Calculations on the aqueous species Si(C2O4)3²⁻ (octahedral, singlet, ligand bound by 6 carboxyl O; ligand, in any protonation state: oxalate) with B3LYP-D4/C-PCM with 12 explicit outer waters yield a Si–O(ligand carboxyl) bond distance (mean) of 1.784 Å, a no. of H-bonds donated to outer H₂O of 0.00 and a number of solute–outer water hydrogen bonds with the solute as acceptor of 7.